Computed values

DFT (r2SCAN) gives Y6Mg5Al (Cmmm) a main component V_zz of the EFG tensor at Al of 0.21 ×10²¹ V/m², an asymmetry parameter η of the Al EFG tensor of 0.40, an absolute value of eQV_zz/h at the aluminum nucleus of 0.744 MHz and an Al NQR frequency ν_NQR (highest line) of 0.217 MHz.